DFT results

| crystal | space group | case | functional | remark | result |
|---|---|---|---|---|---|
| amorphous InGaZnO4 of low density (5.53 g/cm³) | - | O atom (bonded to 1 In, 1 Ga and 1 Zn; 3.92 Å from the defect) at interstitial H (charge -1; as H on metal; nearest metals Ga at 1.6 Å, Zn at 2.0 Å, Ga at 2.6 Å, Zn at 3.1 Å and In at 3.2 Å) | LAK on r²SCAN geometries | such values missed their lab check; a learned potential made the glass; usually not the lowest form at this charge | NQCC C_Q for ¹⁷O 4.63 MHz |
| Be-substituted rocksalt MgO (1 Be_Mg per 16-f.u. cell) | - | pseudomorphic (111) layer, biaxial strain ε∥ = -1%, sp. gr. Cm | r²SCAN+rVV10 | not checked against measurements | effective CN of Be atoms 3; largest beryllium shift from the ideal position 0.56 Å; largest oxygen shift from the ideal position 0.14 Å |
| elementary step CH₃CCCCH₂* + * → CH₃CCCCH* + H* on Mo(110) | - | - | rev-vdW-DF2 | - | transition-state C–H bond length for the bond being broken 1.46 Å; modulus of the imaginary harmonic frequency of the transition structure on a rigid slab 986 cm-1; q_Bader(ads) at the TS -1.97 e; ZPE difference between transition state and initial state -0.16 eV |
| an adlayer of CHC on Si-terminated tetragonal MoSi2(112) | - | 1.24 nm² cell | RPBE//rev-vdW-DF2 | not checked against measurements; the surface itself rearranges; at best metastable in rev-vdW-DF2; a forced packing, past saturation | mean formation energy per adsorbate at 12.9 per nm², against CH₄(g) and H₂(g) 4.50 eV |
| Cu₃Al intermetallic | Pmmn | Cu self-interstitial (Cuᵢ), hollow-site interstitial rather than dumbbell, minimum-energy such site found, lattice a < b | DFT (r2SCAN) | - | defect relaxation volume (128-site supercell) 21.6 Å^3; Q_Bader(Cu_i) -0.84 e |
| wurtzite gallium(III) nitride | - | Fe–vacancy complex (FeGa–VGa), charge -3, spin 5/2, about C1 symmetry, nucleus: N with 1 Fe at 1.83 Å and 2 Ga at 1.85 to 1.86 Å, 1.83 Å from the atom with the most spin | hybrid DFT (HSE06) | - | spin-up minus spin-down p occupation in the atom's PAW sphere 0.219 electrons |
| the reaction AlH2(acac)* → AlH(acac)* + H* on Ni(111) | - | acac: acetylacetonate | RPBE//rev-vdW-DF2 | this method puts whole depositions too far uphill; a bond is so stretched that an adsorbate may be little more than its pieces; a pose with a barely broken bond is lower | reaction energy with each species adsorbed separately -1.61 eV |
| interface between Al- and Al₂-terminated θ-CuAl₂(110) slabs with 3.3 interfacial Cl atoms per nm² | - | bottom layer named first, in-plane close-packed directions parallel | DFT (r2SCAN) | this method missed its lab check; an idealized interface; the parted faces rebuild; a lower structure may exist | minimum work of separation 1.12 J m-2 |
| GaAs (F-43m) with Si on 3.12% of the Ga sites (6.9×10²⁰ cm⁻³) | - | periodic array of neutral dopants, at the undoped r2SCAN lattice, no spin-orbit coupling | DFT (r2SCAN) | not checked against measurements | ΔEV on doping (host-core aligned) -0.059 eV; spectral weight PKm(k) of the valence band edge state 99 %; Si contribution to the valence band maximum 0.4 %; EC(doped) − EC(undoped) with the host cores aligned -0.108 eV; unfolded spectral weight of the conduction band minimum 91 %; Si character of the CBM 3.8 % |
| gas-phase dissociative ionization e⁻ + SiHMeCl2 → SiHCl2 + CH3⁺ + 2 e⁻ | - | - | r²SCAN-D4//ωB97X-D3(BJ) | not checked against measurements | reaction threshold energy from thermochemistry at 0 K 13.78 eV |
| wurtzite aluminum nitride | - | Hf interstitial defect (Hfᵢ), at the energy minimum of the migration path | DFT (r2SCAN) | a rival form or path lies close; not checked against measurements | lowest principal value of the defect elastic dipole, q = +2, Fermi energy at the valence-band maximum (expansion positive) 22.4 eV; intermediate principal double-force moment of the defect (elastic dipole, positive = expansive), charge +2, Fermi level at the top of the valence band 22.7 eV; largest principal value of the elastic dipole tensor in charge state +2 with the Fermi level at the VBM (positive for lattice expansion) 43.9 eV |
| diamond-cubic germanium | Fd3̄m | substitutional N impurity (NGe), at the measured lattice, charge 0, spin 1/2, about C3v symmetry, nucleus: Ge with 1 N at 2.10 Å and 3 Ge at 2.50 Å, 3.44 Å from the atom with the most spin | r²SCAN on HSE06 geometries | probably depends on the cell's size; sensitive to the k-mesh | spin-up minus spin-down electron count in the atom's Voronoi cell 0.052 electrons |
| Ru(101̄1) with adsorbed NO | - | - | detailed balance with unit sticking on rev-vdW-DF2 | this method missed its lab check on binding energies | common logarithm of the desorption rate coefficient k_des in s⁻¹ at 200 °C -14.9; common logarithm of the desorption rate coefficient k_des in s⁻¹ at 300 °C -9.3; common logarithm of the desorption rate coefficient k_des in s⁻¹ at 400 °C -5.4 |
| amorphous Al₂O₃ with 7.2 OH per 100 Å² of surface | - | reaction O-H* + MoO2Cl2 → O-MoO2Cl* + HCl at a full inhibitor layer of 1-octanethiol (bound by OctSH + OH* → C8H17S* + H2O; 4.5 per nm²), cell footprint 1.11 nm² | rev-vdW-DF2//r²SCAN+rVV10 | not checked against measurements; an unconfirmed saddle; one patch of a glass that a learned potential made; the slab has a lower form | ΔE‡ relative to the separated reactants 1.46 eV; activation barrier relative to the adsorbed state 1.77 eV |
| amorphous 3:2:1 indium-gallium-zinc oxide | - | Ga atom (neighbours O at 1.85, 1.86 and 1.90 Å; nearest metal Ga at 3.03 Å; 2.02 Å from the defect) with the most spin in its sphere at an O vacancy holding two H (charge +1; as H2; the missing O was bonded to 2 In, 1 Ga and 1 Zn; nearest metals Ga at 2.0 Å, Zn at 2.6 Å, In at 2.8 Å, In at 3.1 Å and In at 3.6 Å) | DFT (r2SCAN) | a learned potential made the glass; it may ionize in a larger cell; this form is never the stable one in HSE06 | spin-up minus spin-down s-electron count in the atomic PAW sphere 0.139 electrons; on-site p spin magnetisation within the PAW radius 0.119 electrons; d-projected spin population within the atomic PAW sphere 0.006 electrons |
| Al(C2H5)2(EtCp) adsorbed on Al-terminated RuAl(100) | - | - | r²SCAN+rVV10//rev-vdW-DF2 | the same calculation in rev-vdW-DF2 missed its lab check | adsorbate binding energy (negative = attractive) -1.73 eV; formation energy, ΔE_form, using solid Al, CH₄ gas and H₂ gas as references 9.21 eV |
| vapor-phase Pd(OH) splitting into one palladium atom and OH | - | - | PBE0-D3(BJ)//ωB97X-D3(BJ) | not checked against measurements | BDE at 0 K 2.30 eV |
| Ga₂O₃ with an amorphous structure | - | O atom (bonded to 3 Ga at 1.82 to 1.89 Å), quenched structure 4, no defects | HSE06 on r²SCAN geometries | such values missed their lab check; a learned potential made the glass | NQCC C_Q for ¹⁷O 5.24 MHz |
| α-quartz silicon dioxide | - | S–O complex (S_O–Oᵢ), C1-symmetric defect with net charge +1 | HSE06 at r²SCAN's lattice | - | d(O–S) at the defect 1.567 Å |
| amorphous ternary oxide containing indium and zinc in a mole ratio of 1 to 3 | - | O atom (of a hydroxyl; neighbours Zn at 2.09 Å (which has 4 O), Zn at 2.13 Å (5 O), In at 2.19 Å (6 O); H at 0.976 Å; 0.98 Å from the defect) at interstitial H (charge -1; as a hydroxyl; nearest metals Zn at 2.3 Å, Zn at 2.5 Å, Zn at 2.6 Å, In at 2.7 Å and Zn at 3.0 Å) | LAK on r²SCAN geometries | such values missed their lab check; a learned potential made the glass; it may ionize in a larger cell; metals trap two of the electrons, and in HSE06 such forms are almost never as stable as charge +1 | NQCC C_Q for ¹⁷O -5.45 MHz; EFG asymmetry parameter η 0.25 |
| gallium(III) arsenide (GaAs) | F4̄3m | As_Ga at the As core of the 30° Shockley partial dislocation, Burgers vector 1/6⟨112⟩, line along ⟨110⟩, glide plane (111), core structure: glide set, with its core atoms paired along the line, one defect per 16.0 Å of line | dielectric-dependent r²SCAN hybrid on r²SCAN geometries | the same calculation in r2SCAN missed its lab check in Si | binding energy to the dislocation (positive = attractive) for a mid-gap Fermi level, charge state 0 at the core and +1 in the bulk 0.86 eV |
| bare Al(111) | - | O atom (bonded to C) of intact adsorbed CO, coverage 0.91 per nm² | r²SCAN+rVV10 | - | O–C bond length 1.14 Å; z − z(top heavy atom of the adsorbate-free surface) 3.3 Å |
| BiCl₂ + Cl⁺ + 2e⁻ channel in the electron ionization of gas-phase BiCl₃ | - | - | B2GP-PLYP-D3(BJ)//ωB97X-D3(BJ) | not checked against measurements | reaction threshold energy from thermochemistry at 0 K 15.93 eV |
| Ca3Hg2 | P4/mbm | r2SCAN structure | LAK + Boltzmann transport with a constant relaxation time | the same calculation in r2SCAN missed its lab check on Hall coefficients for a constant mean free path | initial slope dρ_H/dB of the ordinary Hall resistivity for B ∥ a at 295 K (negative if electron-like) -0.518 ×10⁻¹⁰ m³/C; normal Hall coefficient at 295 K in a weak magnetic field parallel to c (negative for n-type conduction) 5.73 ×10⁻¹⁰ m³/C; ordinary Hall coefficient R0 in the weak-field limit at 295 K, averaged over directions (negative for electron-like carriers) 1.56 ×10⁻¹⁰ m³/C |
| the aqueous cleavage of the Si-Si bond of SiH(OH)-Si on an edge of a ten-atom cage cut from silicon and capped with H, as on a (100) face (a cluster model of silicon) by HF2⁻ | - | 3 further explicit waters, etchant at 1 mol/L, associative path | ωB97M-V/C-PCM//B3LYP-D4 | this method missed its lab check; the vibrations don't confirm a saddle | Gibbs free energy barrier at 25 °C (largest rise from the reactants or any preceding minimum) 53.3 kJ/mol; log₁₀(k_TST/s⁻¹) per bond (25 °C, [etchant] = 1 M) 3.5 |
| neutral F atom interacting with a neutral Se atom in vacuum | - | head-on approach along the lowest potential curve found, at the stated c.m. energy | scalar-relativistic MP2 | not checked against measurements | minimum interatomic separation R_min in a collision at 1 eV 1.351 Å; minimum interatomic separation R_min in a collision at 3 eV 1.301 Å; minimum interatomic separation R_min in a collision at 10 eV 1.190 Å; minimum interatomic separation R_min in a collision at 30 eV 1.040 Å; minimum interatomic separation R_min in a collision at 100 eV 0.840 Å; minimum interatomic separation R_min in a collision at 300 eV 0.636 Å |
| wurtzite-type ZnO with magnesium substituted on 66.7% of the cation sites | - | stress-free, single Mg₃₂Zn₁₆O₄₈ special quasirandom structure, collective polarization reversal through the hexagonal-BN-like intermediate | DFT (r2SCAN) | not checked against measurements | polarization reversal barrier 22.3 meV per formula unit; end-point energy difference of the switching path (final minus initial) at fixed dopant arrangement -0.2 meV per formula unit |
| dinickel silicide (Ni₂Si) | Pnma | Si monovacancy (VSi) | r²SCAN + dilute-defect thermodynamics with r²SCAN vibrations | this method missed its lab check on diffusion in compounds | log10 ceq (per lattice site) at 400 °C, stoichiometric composition -8.2; log₁₀ of the thermal-equilibrium defect concentration per lattice site at 400 °C for an 0.2 at.% Ni excess -5.3; log₁₀ of the thermal-equilibrium defect concentration per lattice site at 400 °C for an 0.2 at.% Si excess -16.9 |
| an extra Cl atom in amorphous Ta36Si14N50 | - | in one cell, at the highest saddle of the easiest endless path, with nearby atoms Si 2.12, N 2.29, Ta 2.45, Ta 2.85, Ta 3.09 Å away, without zero-point energy | PBEsol on rescaled r²SCAN geometries | not checked against measurements; the glass itself settled at a site, which makes this unsure; for H in metallic glasses such barriers are mostly above the measured ones; a learned potential made the glass | diffusion activation energy ED 3.84 eV |
| amorphous 4:2:3 indium-gallium-zinc oxide | - | O atom (bonded to 1 In, 2 Ga and 1 Zn; 3.01 Å from the defect) at an O vacancy holding one H (charge +1; as H on metal; the missing O was bonded to 2 In and 1 Ga; nearest metals Ga at 1.7 Å, In at 2.2 Å, In at 2.3 Å, Zn at 2.7 Å and Zn at 3.5 Å) | DFT (r2SCAN) | such values missed their lab check; a learned potential made the glass | NQCC C_Q for ¹⁷O 2.11 MHz; EFG asymmetry parameter η 0.84 |
| Al3Sc | Pm-3m | N trapped at a vacancy of Sc, N next to 4 Al and 1 Sc | DFT (r2SCAN) | - | shortest N-Al interatomic distance 1.95 Å; shortest N-Sc interatomic distance 2.24 Å; d(N–V_Sc) with the vacancy at the nearest ideal Sc site 1.95 Å |
| electron-induced heterolytic cleavage IrFCl₃ → IrCl₃⁺ + F⁻ in the gas phase | - | - | B2GP-PLYP-D3(BJ)//ωB97X-D3(BJ) | not checked against measurements; a ground state's spin is unsure | reaction threshold energy from thermochemistry at 0 K 9.02 eV |